Within transition-state theory on rev-vdW-DF2//r2SCAN+rVV10, the reaction F* + Hf(MeCp)2Me(OMe) → Me* + Hf(MeCp)2F(OMe) (Hf(MeCp)2Me(OMe) = methoxo(methyl)bis(methylcyclopentadienyl)hafnium) on F-terminated amorphous HfO2 (6.7 F nm⁻²) (in-plane cell area 1.19 nm², pressure of the gas 10 Pa) (remark: this method missed its lab check on sticking probabilities; a lower path may exist; one patch of a glass that a learned potential made; the slab has a lower form; with estimated vibrations) is found to have a log10 of the site-normalised net rate (s⁻¹) at 150 °C, parallel reactions not considered of -3.5, a log10 of the site-normalised net rate (s⁻¹) at 250 °C, parallel reactions not considered of -2.6, a log10 of the site-normalised net rate (s⁻¹) at 350 °C, parallel reactions not considered of -2.6 and a log10 of the site-normalised net rate (s⁻¹) at 450 °C, parallel reactions not considered of -2.5.
The reaction Ru(EtCp)2 → C14H17Ru* + H* (by C-H scission, on the surface's metal atoms; Ru(EtCp)2 = bis(ethylcyclopentadienyl)ruthenium) at a full inhibitor layer of (dimethylamino)dimethyl(octyl)silane (bound by SiMe2(nOct)(NMe2) → SiC12H28N* + ½ H2; 1.1 per nm²), less one molecule per cell, on bare TiN(100) (1.78 nm² cell, gas at 10 Pa) was studied in transition-state theory on rev-vdW-DF2//r2SCAN+rVV10 (remark: not checked against measurements; its electronic state is in doubt; with estimated vibrations), where its Arrhenius E_a of the reaction from the adsorbed state at 250 °C equals 1.41 eV, its log10 of the forward rate constant from the adsorbed state (s⁻¹) at 250 °C equals -0.1, its common logarithm of the rate coefficient for the reverse process (per second) at 250 °C equals 6.5 and its log10 γ (γ = reaction probability per collision) at 250 °C equals -8.9.
Within r2SCAN+rVV10, the reaction [C6H5O]* + HfCl4 → Cl* + [C6H5O]HfCl3 at a full inhibitor layer of phenol (bound by phenol + OH* → C6H5O* + H2O; 4.1 per nm²) on amorphous SiO2 with 4.1 OH per nm² (1.45 nm² cell) (remark: one patch of a glass that a learned potential made; the slab has a lower form) is found to have an atoms-in-molecules (AIM) charge of the reacting Si atom at the transition state of 3.30 e, an atoms-in-molecules (AIM) charge of the reacting O atom at the transition state of -1.39 e, an atoms-in-molecules (AIM) charge of the reacting Hf atom at the transition state of 2.45 e and an atoms-in-molecules (AIM) charge of the reacting Cl atom at the transition state of -0.68 e.